DFT results

Compound  System  Method  Remark  E$_{vac}$ − E$_{CBM}$ [eV]
Sn$_3$GeS$_8$  2D sheet  PBEsol  -  5.46
MoSeTe  sheet, +1.2% biaxial strain in its plane  HSE06@PBE  doubtful  3.81